First-principles data

BeHgZn2Te2Se2 (P1); PBEsol; ΔE_f: -0.42 eV per atom
Y3PtZn2 (P-3m1); r2SCAN; ΔE_f: -0.73 eV per atom
FeCoSn (P3m1); SOGGA11 (remark: doubtful: it includes the strain energy of another functional's geometry); ΔE_f: 0.01 eV per atom
Hg3S2Se (P6_3mc); PET-OMat-S+D3(BJ) (machine-learned potential); ΔE_f: -0.17 eV per atom
LaNbO4 (I4_1/amd); WC; ΔE_f: -3.18 eV per atom
MgIn2P2 (P6_3/mmc); MS1; ΔE_f: -0.29 eV per atom
C10H10Cl2CdN6O2 (P-1); r2SCAN+D3(BJ)-ATM; ΔE_f: -0.33 eV per atom
Pb3Sn2Se5 (I4/mmm); MS2; ΔE_f: -0.48 eV per atom
Sn2TaSe4Te2 (P3m1); rev-vdW-DF2; ΔE_f: -0.18 eV per atom
Pb2SeTe (P4/mmm); PBEsol; ΔE_f: -0.42 eV per atom
AuRh7 (Fm-3m); PET-MAD-S 1.6 (machine-learned potential); ΔE_f: 0.07 eV per atom
Sc2Pb3Ge (Pm); r2SCAN+SOC (remark: doubtful: it includes the strain energy of another functional's geometry); ΔE_f: -0.33 eV per atom
KCu2AsO4 (I222); rMS-RPBEl (remark: doubtful: it relaxed to a cell whose proportions differ from the given one's by over 8%); ΔE_f: -0.91 eV per atom
Cs2PdZnBr6 (I4/mmm); PET-MAD-S 1.6 (machine-learned potential); ΔE_f: -1.37 eV per atom
WMoRuCo (Pmm2); SevenNet-l3i5 (machine-learned potential); ΔE_f: 0.07 eV per atom
Cu5Al3 (P3m1); r2SCAN; ΔE_f: -0.02 eV per atom